Calculated properties

* a-Hf₂Si₂O₅N₂, one triplet O2 molecule: transition-state theory on r2SCAN on r2SCAN+rVV10 geometries (remark: not checked against measurements; a learned potential made the glass; the search can miss sites where the gas takes an electron or reacts; for the intact gas, which may also react with the glass; may be too low, as a cell with no path isn't counted; uncertain by an order of magnitude or more; a real film may be far more permeable; in some cells what the saddle joins is unconfirmed, or the gas is partly an ion, which semilocal DFT favours, or some of the gas's spin passes to the glass, or the top is approximate, as no saddle converged) decadic logarithm of the gas permeability coefficient in mol/(m s Pa), low-concentration limit, 25 °C, median of 4 model cells -62.0, decadic logarithm of the gas permeability coefficient in mol/(m s Pa), low-concentration limit, 200 °C, median of 4 model cells -45.0, decadic logarithm of the gas permeability coefficient in mol/(m s Pa), low-concentration limit, 400 °C, median of 4 model cells -36.3, decadic logarithm of the gas permeability coefficient in mol/(m s Pa), low-concentration limit, 900 °C, median of 4 model cells -27.4
* a-Na₂Si₂O₅, one triplet O2 molecule: transition-state theory on PBE0-D3(BJ) on r2SCAN+rVV10 geometries (remark: not checked against measurements; a learned potential made the glass; the search can miss sites where the gas takes an electron or reacts; uncertain by an order of magnitude or more; a real film may be far more permeable; in some cells a lower path may be missing, or one of the path's saddles is unconfirmed, so the barrier may be too low) decadic logarithm of the gas permeability coefficient in mol/(m s Pa), low-concentration limit, 25 °C, median of 5 model cells -42.9, decadic logarithm of the gas permeability coefficient in mol/(m s Pa), low-concentration limit, 200 °C, median of 5 model cells -32.8, decadic logarithm of the gas permeability coefficient in mol/(m s Pa), low-concentration limit, 400 °C, median of 5 model cells -27.6
* a-WO₃, one H2 molecule: transition-state theory on r2SCAN on r2SCAN+rVV10 geometries (remark: not checked against measurements; a learned potential made the glass; its cells are open ones, with large voids; may be far too high, as there is hardly a barrier; uncertain by an order of magnitude or more; a real film may be far more permeable; in some cells a lower path may be missing, or the top is approximate, as no saddle converged) decadic logarithm of the gas permeability coefficient in mol/(m s Pa), low-concentration limit, 25 °C, median of 3 model cells -11.9, decadic logarithm of the gas permeability coefficient in mol/(m s Pa), low-concentration limit, 200 °C, median of 3 model cells -11.6, decadic logarithm of the gas permeability coefficient in mol/(m s Pa), low-concentration limit, 400 °C, median of 3 model cells -11.4
* amorphous SnO2, one He atom, at one cell's bottleneck, in a ring of 5 Sn and 5 O atoms, centred 1.83 Å from the nearest atom of the undisturbed glass, closest contact He to O 2.13 Å: transition-state theory on r2SCAN+rVV10 (remark: not checked against measurements; a learned potential made the glass; uncertain by an order of magnitude or more; a real film may be far more permeable) decimal logarithm of the permeability P (mol m⁻¹ s⁻¹ Pa⁻¹) of that simulation cell in the dilute-gas limit at 25 °C -32.3, decimal logarithm of the permeability P (mol m⁻¹ s⁻¹ Pa⁻¹) of that simulation cell in the dilute-gas limit at 200 °C -25.3, decimal logarithm of the permeability P (mol m⁻¹ s⁻¹ Pa⁻¹) of that simulation cell in the dilute-gas limit at 400 °C -21.8
* amorphous SiOₓ with x = 1.5 (modelled as Si44O66), one N2 molecule: transition-state theory on r2SCAN on r2SCAN+rVV10 geometries (remark: not checked against measurements; the glass is a bond-switching model; uncertain by an order of magnitude or more; a real film may be far more permeable; in some cells the top is approximate, as no saddle converged) decadic logarithm of the gas permeability coefficient in mol/(m s Pa), low-concentration limit, 25 °C, median of 5 model cells -36.6, decadic logarithm of the gas permeability coefficient in mol/(m s Pa), low-concentration limit, 200 °C, median of 5 model cells -28.8, decadic logarithm of the gas permeability coefficient in mol/(m s Pa), low-concentration limit, 400 °C, median of 5 model cells -24.7, decadic logarithm of the gas permeability coefficient in mol/(m s Pa), low-concentration limit, 900 °C, median of 5 model cells -20.6
* p-OSG (SiCOH) with 2 CH3 per 3 Si (cell composition Si₂₇C₁₈O₄₅H₅₄), one NO molecule: transition-state theory on PBE0-D3(BJ) on r2SCAN+rVV10 geometries (remark: not checked against measurements; the glass is a bond-switching model; the search can miss sites where the gas takes an electron or reacts; uncertain by an order of magnitude or more; a real film may be far more permeable; in some cells the top is approximate, as no saddle converged, or a lower path may be missing) decadic logarithm of the gas permeability coefficient in mol/(m s Pa), low-concentration limit, 25 °C, median of 5 model cells -11.4, decadic logarithm of the gas permeability coefficient in mol/(m s Pa), low-concentration limit, 200 °C, median of 5 model cells -11.9, decadic logarithm of the gas permeability coefficient in mol/(m s Pa), low-concentration limit, 400 °C, median of 5 model cells -12.1
* a-GeSe₂, one H2O molecule: transition-state theory on r2SCAN on r2SCAN+rVV10 geometries (remark: not checked against measurements; a learned potential made the glass; uncertain by an order of magnitude or more; a real film may be far more permeable; in some cells a lower path may be missing, or the top is approximate, as no saddle converged, or one of the path's saddles is unconfirmed, so the barrier may be too low) decadic logarithm of the gas permeability coefficient in mol/(m s Pa), low-concentration limit, 200 °C, median of 5 model cells -17.7, decadic logarithm of the gas permeability coefficient in mol/(m s Pa), low-concentration limit, 400 °C, median of 5 model cells -16.8
* a-HfAl₂O₅, one Ar atom, at one cell's bottleneck, in a ring of 4 Al, 1 Hf and 5 O atoms, centred 0.97 Å from the nearest atom of the undisturbed glass, closest contact Ar to Al 2.41 Å: transition-state theory on r2SCAN+rVV10 (remark: not checked against measurements; a learned potential made the glass; bonds of the glass change; a lower path may be missing; uncertain by an order of magnitude or more; a real film may be far more permeable) decimal logarithm of the permeability P (mol m⁻¹ s⁻¹ Pa⁻¹) of that simulation cell in the dilute-gas limit at 25 °C -103.6, decimal logarithm of the permeability P (mol m⁻¹ s⁻¹ Pa⁻¹) of that simulation cell in the dilute-gas limit at 200 °C -70.6, decimal logarithm of the permeability P (mol m⁻¹ s⁻¹ Pa⁻¹) of that simulation cell in the dilute-gas limit at 400 °C -53.9
* a-Y₂Si₂O₇, one Kr atom, at one cell's bottleneck, in a ring of 4 Y, 2 Si and 6 O atoms, centred 1.39 Å from the nearest atom of the undisturbed glass, closest contact Kr to O 2.71 Å: transition-state theory on r2SCAN+rVV10 (remark: not checked against measurements; a learned potential made the glass; bonds of the glass change; a lower path may be missing; uncertain by an order of magnitude or more; a real film may be far more permeable) decimal logarithm of the permeability P (mol m⁻¹ s⁻¹ Pa⁻¹) of that simulation cell in the dilute-gas limit at 25 °C -95.5, decimal logarithm of the permeability P (mol m⁻¹ s⁻¹ Pa⁻¹) of that simulation cell in the dilute-gas limit at 200 °C -65.6, decimal logarithm of the permeability P (mol m⁻¹ s⁻¹ Pa⁻¹) of that simulation cell in the dilute-gas limit at 400 °C -50.4, decimal logarithm of the permeability P (mol m⁻¹ s⁻¹ Pa⁻¹) of that simulation cell in the dilute-gas limit at 900 °C -35.0
* a-As₂Se₃, one H2O molecule, at one supercell's bottleneck, with a closest H–Se contact of 2.66 Å and its centre 2.43 Å from the nearest atom of the empty host: transition-state theory on r2SCAN+rVV10 (remark: not checked against measurements; a learned potential made the glass; a lower path may be missing; uncertain by an order of magnitude or more; a real film may be far more permeable) decimal logarithm of the permeability P (mol m⁻¹ s⁻¹ Pa⁻¹) of that simulation cell in the dilute-gas limit at 200 °C -16.2, decimal logarithm of the permeability P (mol m⁻¹ s⁻¹ Pa⁻¹) of that simulation cell in the dilute-gas limit at 400 °C -15.8
* amorphous GeO2, one NH3 molecule: transition-state theory on r2SCAN on r2SCAN+rVV10 geometries (remark: not checked against measurements; a learned potential made the glass; uncertain by an order of magnitude or more; a real film may be far more permeable; in some cells a lower path may be missing, or one of the path's saddles is unconfirmed, so the barrier may be too low) decadic logarithm of the gas permeability coefficient in mol/(m s Pa), low-concentration limit, 200 °C, median of 5 model cells -20.3, decadic logarithm of the gas permeability coefficient in mol/(m s Pa), low-concentration limit, 400 °C, median of 5 model cells -18.9
* a-Ga₂O₃, one Kr atom: transition-state theory on r2SCAN on r2SCAN+rVV10 geometries (remark: not checked against measurements; a learned potential made the glass; uncertain by an order of magnitude or more; a real film may be far more permeable; in some cells a lower path may be missing, or the barrier is only a lower bound for its path) decadic logarithm of the gas permeability coefficient in mol/(m s Pa), low-concentration limit, 25 °C, median of 5 model cells -101.1, decadic logarithm of the gas permeability coefficient in mol/(m s Pa), low-concentration limit, 200 °C, median of 5 model cells -69.1, decadic logarithm of the gas permeability coefficient in mol/(m s Pa), low-concentration limit, 400 °C, median of 5 model cells -52.9
* a-GeS₂, one CH4 molecule, at one cell's bottleneck, in a ring of 12 Ge and 12 S atoms, centred 2.61 Å from the nearest atom of the undisturbed glass, closest contact H to S 2.55 Å: transition-state theory on r2SCAN+rVV10 (remark: not checked against measurements; a learned potential made the glass; uncertain by an order of magnitude or more; a real film may be far more permeable) decimal logarithm of the permeability P (mol m⁻¹ s⁻¹ Pa⁻¹) of that simulation cell in the dilute-gas limit at 25 °C -19.8, decimal logarithm of the permeability P (mol m⁻¹ s⁻¹ Pa⁻¹) of that simulation cell in the dilute-gas limit at 200 °C -17.7, decimal logarithm of the permeability P (mol m⁻¹ s⁻¹ Pa⁻¹) of that simulation cell in the dilute-gas limit at 400 °C -16.5
* amorphous H₁₂Si₁₀₈ (a-Si:H, 10 at.% H), one Xe atom: transition-state theory on r2SCAN on r2SCAN+rVV10 geometries (remark: not checked against measurements; a learned potential made the glass; uncertain by an order of magnitude or more; a real film may be far more permeable; in some cells what the saddle joins is unconfirmed, or the barrier is only a lower bound for its path, or another electronic state may be lower, or a lower path may be missing, or one of the path's saddles is unconfirmed, so the barrier may be too low) decadic logarithm of the gas permeability coefficient in mol/(m s Pa), low-concentration limit, 25 °C, median of 5 model cells -126.4, decadic logarithm of the gas permeability coefficient in mol/(m s Pa), low-concentration limit, 200 °C, median of 5 model cells -85.1, decadic logarithm of the gas permeability coefficient in mol/(m s Pa), low-concentration limit, 400 °C, median of 5 model cells -64.2
* organosilicate glass (SiCOH) with CH2 as a quarter of its bridges (modelled as Si32C16O48H32), one HF molecule, at one cell's bottleneck, in a ring of 8 Si, 2 C and 6 O atoms, centred 2.17 Å from the nearest atom of the undisturbed glass, closest contact H to O 1.57 Å: transition-state theory on r2SCAN+rVV10 (remark: not checked against measurements; the glass is a bond-switching model; may hold only below about 10^2 Pa; uncertain by an order of magnitude or more; a real film may be far more permeable) decimal logarithm of the permeability P (mol m⁻¹ s⁻¹ Pa⁻¹) of that simulation cell in the dilute-gas limit at 25 °C -15.6
* amorphous SiO2 of ordinary density, built by bond switching, one Xe atom: transition-state theory on r2SCAN+rVV10 (remark: not checked against measurements; the glass is a bond-switching model; uncertain by an order of magnitude or more; a real film may be far more permeable) decadic logarithm of the gas permeability coefficient in mol/(m s Pa), low-concentration limit, 25 °C, median of 5 model cells -56.7, decadic logarithm of the gas permeability coefficient in mol/(m s Pa), low-concentration limit, 200 °C, median of 5 model cells -41.1, decadic logarithm of the gas permeability coefficient in mol/(m s Pa), low-concentration limit, 400 °C, median of 5 model cells -33.2, decadic logarithm of the gas permeability coefficient in mol/(m s Pa), low-concentration limit, 900 °C, median of 5 model cells -25.1
* amorphous CaMgSi2O6, one H2O molecule, at one cell's bottleneck, centred 1.51 Å from the nearest atom of the undisturbed glass, closest contact H to O 1.24 Å: transition-state theory on r2SCAN+rVV10 (remark: not checked against measurements; a learned potential made the glass; bonds of the glass change; for the intact gas, which may also react with the glass; the gas reacts beyond the saddle; a lower path may be missing; uncertain by an order of magnitude or more; a real film may be far more permeable) decimal logarithm of the permeability P (mol m⁻¹ s⁻¹ Pa⁻¹) of that simulation cell in the dilute-gas limit at 200 °C -24.2, decimal logarithm of the permeability P (mol m⁻¹ s⁻¹ Pa⁻¹) of that simulation cell in the dilute-gas limit at 400 °C -22.0, decimal logarithm of the permeability P (mol m⁻¹ s⁻¹ Pa⁻¹) of that simulation cell in the dilute-gas limit at 900 °C -19.6
* Si-rich a-SiN:H with 13 at.% H (Si₅₂N₅₆H₁₆ model), one He atom: transition-state theory on r2SCAN on r2SCAN+rVV10 geometries (remark: not checked against measurements; the glass is a bond-switching model; uncertain by an order of magnitude or more; a real film may be far more permeable) decadic logarithm of the gas permeability coefficient in mol/(m s Pa), low-concentration limit, 25 °C, median of 5 model cells -36.8, decadic logarithm of the gas permeability coefficient in mol/(m s Pa), low-concentration limit, 200 °C, median of 5 model cells -28.2, decadic logarithm of the gas permeability coefficient in mol/(m s Pa), low-concentration limit, 400 °C, median of 5 model cells -23.8